Simulation summary

We ran r2SCAN+rVV10 on MgSe4V2 in P-3m1 (remark: the magnetic order is undecided) and found that its total magnetic moment per atom is 0.00 μ_B/atom.
When B10Ba5GeO30Ti4 in C2/c is calculated with r2SCAN+rVV10, the G-modulus is 44 GPa and the Young's modulus is 116 GPa.
We ran r2SCAN+rVV10 on Cd4AlPTe4 in P21 and found that its volume per atom is 31.5 Å^3/atom.
We ran r2SCAN with spin-orbit coupling, self-consistent on AuMn in P4/mmm and found that its MAE per unit volume K in r2SCAN with self-consistent spin-orbit coupling is -19.85 MJ/m³ and its MAE per magnetic atom (r2SCAN, self-consistent) is -4.075 meV.
When MgNiO2 in R-3m is calculated with r2SCAN+U, the computed minimum direct band gap is 4.06 eV.
When Ti3V2MoB12 in P6/mmm is calculated with r²SCAN, the volume per atom is 8.3 Å^3/atom.
When Bi4Fe3O12 in I-43d is calculated with r2SCAN+U, the G-modulus is 34 GPa and the Young's modulus is 81 GPa.
We ran r²SCAN on Ge2MgMn2Sc in P4mm and found that its E_form is -0.47 eV per atom.